First-principles data

atomic N adsorbed on Al-terminated D023-ZrAl3(110)
functional: rev-vdW-DF2
shortest bond from adsorbate N to surface Al: 1.79 Å
shortest bond from adsorbate N to surface Zr: 2.42 Å

NO* on Al/Cu-terminated η2-CuAl(001), Miller indices in the b < c < a setting
functional: rev-vdW-DF2
shortest bond from adsorbate N to surface Al: 1.92 Å
shortest bond from adsorbate N to surface Cu: 2.19 Å
shortest bond from adsorbate O to surface Al: 1.84 Å
N-O bond length within the adsorbate: 1.51 Å